Simulation summary

Within r2SCAN+rVV10, PuP2S6 in P42/m is found to have an electron density of states mass of 9.5 m_e, an effective density of conduction states at 300 K of 7.4e+20 per cm³, a distance to the next conduction band of its spin of 0.01 eV, a hole mass of 3.6 m_e, a hole density of states mass of 3.2 m_e and an effective density of valence states at 300 K of 1.5e+20 per cm³.
RbBa2PtO4 in I4/mmm was studied in r2SCAN, where its energy of formation equals -1.95 eV per atom.